Compound & Space group & Case & Theory & Substitution energy [eV] \\
\hline
tetragonal LaCu2GeSi & I4mm, #107 & Sb dopant on a Si site (Sb_{Si}), on 1 of 5 sublattice sites & HSE06 & -0.19 \\